With r2SCAN+rVV10, we obtain for EtSH adsorbed on bare NiSi(010), in the setting Pnma, whose b is the shortest axis (0.89 intact molecules per nm²) (remark: the thin slab distorts; the surface is metastable, as it has a lower form; at best metastable, as a reacted form is lower in r2SCAN+rVV10) a shortest bond from adsorbate S to surface Ni of 2.25 angstrom and a maximum adsorption-induced S–C bond length change of 0.012 angstrom.